Calculated properties

Mo substituting for Si at the coincidence interface of tetragonal MoSi2(110) with Ru(0001) (most stable site, one antisite atom per 1.24 nm², matched at 7:19 surface cells, rotated by 4.2°, Ru strained by 1.6% and 1.3%) was studied in DFT-r2SCAN (remark: an idealized interface, with no sites tried inside the Ru), where its shortest Mo-Ru bond length at the antisite atom equals 2.46 Å, its shortest Mo-Si bond length at the antisite atom equals 2.58 Å, its nearest-neighbour Mo-Mo distance of the antisite atom equals 2.62 Å, its Bader charge of the antisite Mo atom equals 0.53 e, its Hirshfeld atomic magnetic moment of the Mo antisite atom equals 0.00 Bohr magnetons and its Voronoi-partitioned volume per atom for the Mo antisite atom equals 13.9 Å3.